Computed values

Compound & Case & Functional & Sphere-integrated magnetic moment on the SiCl fragment after 122.9 fs [μ_B] & Sphere-integrated magnetic moment on the SiCl fragment after 157.04 fs [μ_B] \\
\hline
bare buckled-dimer Si(100)-p(2×2) + Cl (1.7 nm⁻²) & recoil ejection of SiCl from the surface, kick along the outward normal to the group SiCl as a whole, which has 3 Si-Si bonds to the surface and whose Si lies 1.93 Å below the highest atom, 1.18 nm² cell at 0 K, one trajectory after a recoil of 9.227 eV & r²SCAN molecular dynamics & 0.24 & 0.29 \\